{"compound": "Sn₆S₂SeTe₃", "space_group": "C2/m, no. 12", "method": "PBEsol", "ΔEf [eV per atom]": -0.36}
{"compound": "Nb₂CuCS₂", "space_group": "P3m1, no. 156", "system": "biaxially strained by -0.5% in the (112̄0) plane", "method": "PET-OMat-S (machine-learned potential)", "remark": "without LO-TO splitting", "highest-frequency Γ mode without LO–TO splitting [1/cm]": 600}
{"compound": "Pd₇In", "space_group": "I4/mmm, no. 139", "system": "uniaxial strain ε = +3% along [100]", "method": "PET-MAD-S 1.6 (machine-learned potential)", "E_strain [meV per atom]": 3.583, "uniaxial normal stress (compression negative) [GPa]": 2.574}
{"compound": "TaV2C", "space_group": "Cmcm", "method": "PBEsol", "remark": "without LO-TO splitting", "highest-frequency Γ mode without LO–TO splitting [1/cm]": 581}
{"compound": "MgInBr₂Cl", "space_group": "P4/mmm, no. 123", "method": "r²SCAN", "average volume per atom [Å³ per atom]": 27.8}
{"compound": "MnBeZn₂O₄", "space_group": "I4̄2m, no. 121", "method": "r²SCAN", "net magnetic moment μ [μB/atom]": 0.62}
{"compound": "LaAuSn", "space_group": "P63mc", "system": "-1% biaxial strain in the (0001) plane", "method": "PET-OMat-S (machine-learned potential)", "min. optical phonon freq. at Γ (imag. as negative) [1/cm]": 42.40}
{"compound": "Hf₂Ta₃VC₆", "space_group": "P3m1, no. 156", "method": "HSE06", "N(E) within ~0.4 eV of EF [states/eV per atom]": 0.231}